At the hybrid DFT (HSE06) level, an H-occupied O vacancy in amorphous In-Zn oxide with In:Zn = 1:1 (averaged over 4 sites coordinated by 3 In and 1 Zn, EF at the CBM, referenced to ½O2 and ½H2) (remark: a learned potential made the glass; not checked against measurements) shows a formation energy (charge +1) of 2.70 eV.